First-principles data

ωB97M-V/SMD//B3LYP-D4 with no outer waters gives the aqueous [Ru(C<sub>3</sub>H<sub>6</sub>NO<sub>3</sub>)(H<sub>2</sub>O)<sub>4</sub>]²⁺ ion (octahedral, doublet, ligand bound by 1 amine N and 1 carboxyl O, protonated at alcohol O; ligand, in any protonation state: L-serinate) a WBI of the Ru–O bond to the ligand's carboxyl group of 0.55, a Wiberg bond order of the Ru–N(amine) bond of 0.48, a lowest Wiberg index between ruthenium and an aqua ligand of 0.27 and a maximum Ru–OH₂ Wiberg bond index of 0.42.